First-principles data

single Cs atom on freestanding 1T-HfSe2 monolayer with one Se vacancy in the top Se layer, deposited from above, final relaxed position, 47 atoms in the periodic sheet by r²SCAN+rVV10 => HOMO energy relative to the vacuum level on the atom's side -4.04 eV, ε_LUMO relative to E_vac on the atom's side -3.95 eV
bare (001) surface of monoclinic ZrO2, etch step *ZrF2 + *O + HF(g) → *ZrF2-F + *O-H (HF splitting its H-F bond; once the site has reacted with 2 HF), 1.07 nm² surface cell by r²SCAN+rVV10 (remark: the surface is metastable, as it has a lower form) => slab HOMO energy vs. vacuum before the reaction step -7.63 eV, energy of the lowest unoccupied state of the initial slab, referenced to vacuum -3.64 eV
OH-terminated anatase TiO2(001) (4.7 terminal OH nm⁻²), C atom (bonded to 3 H and Si; one of 3 alike) of intact adsorbed trimethyl(pyrrolidino)silane, 0.78 nm⁻² coverage by HSE06 ΔSCF on r²SCAN+rVV10 geometries (remark: not checked against measurements; the real surface's full reconstruction is left out; at best metastable, as a reacted form is lower) => core-level C 1s binding-energy shift (relative to C bonded to 3 H and Si in gaseous SiMe3(NC4H8)) -0.17 eV
the reaction CH3CH2CH2C* → CH3CH2CHC* + H* on Si/Ti-terminated C54-TiSi2(131) (axes a < b < c) by optB88-vdW//rev-vdW-DF2 (remark: not checked against measurements) => reaction energy relative to isolated adsorbed species, without coadsorbate interactions 0.19 eV
amorphous Ga-Zn oxide (Ga:Zn = 1:2), O atom (neighbours Ga at 1.85 Å (which has 4 O), Zn at 1.90 Å (4 O), Zn at 1.97 Å (4 O); 3.88 Å from the defect) at interstitial H (charge -1; as H on metal; nearest metals Ga at 1.6 Å, Ga at 2.4 Å, Zn at 3.0 Å, Zn at 3.2 Å and Zn at 3.3 Å) by HSE06 ΔSCF on r²SCAN geometries (remark: not checked against measurements; a learned potential made the glass; usually not the lowest form at this charge; includes a lasting rearrangement of the glass; without the cell's charged background, about 0.2 eV higher per unit of positive charge) => oxygen 1s core-level binding energy minus its mean value in the film without defects -0.40 eV
defective SrZrO3 in the perovskite structure with 1 O vacancy and 1 Zr-site Sr per 8 f.u., minimum-energy configuration among those sampled, fully optimized, P1 symmetry, a ≤ b ≤ c in pseudocubic notation by r²SCAN+rVV10 (remark: not checked against measurements; the cell is polar, so this may be a frozen ferroelectric's response; includes local shifts around the defects) => ionic polarisation using formal charges 11.9 μC/cm2
h-boron nitride [P6_3/mmc], B vacancy complexed with substitutional O on the N site (V_B–O_N), at the measured lattice, charge 0, C2v symmetry, atom: the defect's O, with 2 B as neighbours by r²SCAN => Einstein wavenumber ν̃_E in the stiffest direction with the remaining atoms held fixed 931 cm⁻¹, Einstein wavenumber along the intermediate principal axis (all other atoms fixed) 670 cm⁻¹, single-atom vibrational frequency in the softest direction with all other atoms frozen 296 cm⁻¹
GaN (gallium(III) nitride), substitutional Si on the Ga site complexed with substitutional Li on the Ga site (Si_Ga–Li_Ga), charge 0, spin 1/2, about Cs symmetry, nucleus: Li with 3 N at 1.95 to 2.02 Å, part of the defect, 2.47 Å from the atom with the most spin by HSE => p-orbital spin population in the atom's PAW sphere 0.001 electrons
O atom transfer from adsorbed MoO2Br2 to the Si-terminated Mo5Si3(110) surface, leaving MoOBr2* by rev-vdW-DF2 (remark: this method puts whole depositions too far uphill) => reaction energy relative to isolated adsorbed species, without coadsorbate interactions -1.03 eV
Si–O bond cleavage in SiF3-OSi(OH)3 (a cluster model of SiO2) by H3PO4 in aqueous solution, explicit solvation by 6 further H2O, 1 mol dm⁻³ etchant, by an associative mechanism by B3LYP-D4/C-PCM (remark: this method missed its lab check; a lower path may exist) => increase in Gibbs energy at 25 °C across the pair of points setting the barrier in ωB97M-V 23.6 kJ mol⁻¹
θ-Al2O3 [C2/m], Si on Al's site, on the Al site with 4 O neighbours at a mean 1.77 Å, net spin 1 μB at charge 0 and 0 μB at charge -1 by HSE (remark: one charge is never the lowest (negative U); such energies were too low in their lab check) => vertical photoionisation energy for electron release from charge state -1 2.40 eV, vertical transition energy for radiative hole capture, initial charge state -1 4.18 eV
low-cristobalite SiO2(101) surface with 4.9 Cl per 100 Å², etch step (*O)3SiCl + HF(g) + H2O(g) → (*O)2SiClF + *OH + H2O(g) (HF breaking the Si-O back bond, with H2O as the proton's relay), 1.63 nm² surface cell by HSE06-D3(BJ)//r²SCAN+rVV10 with a ωB97M-V cluster correction (remark: not checked against measurements) => combined adsorption energy E_ads of both molecules in the pre-reaction complex (negative if favourable) -0.71 eV, overall reaction energy (isolated reactants to isolated products) 0.61 eV